First-principles data

GaSn₇ [P4̄3m]
functional: DFT (r2SCAN)
mass density: 5.57 g cm⁻³
energy relative to competing phases: 27 meV per atom
E_coh per atom: 3.14 eV per atom
density of states at the Fermi energy: 0.31 per eV per atom

La2CuO4 [Cmce]
functional: r2SCAN+U
mass density: 7.03 g cm⁻³
energy relative to competing phases: 22 meV per atom
observed: density = 7.03 g/cm³ (single crystal, annealed in N2)

SrMnSn [P4/nmm]
functional: DFT (r2SCAN)
mass density: 5.15 g cm⁻³
energy relative to competing phases: -13 meV per atom
E_coh per atom: 3.30 eV per atom

InGa₃Bi₃As [R3m]
functional: DFT (r2SCAN)
mass density: 6.85 g cm⁻³
energy relative to competing phases: 63 meV per atom
E_coh per atom: 2.66 eV per atom
density of states at the Fermi energy: 0.04 per eV per atom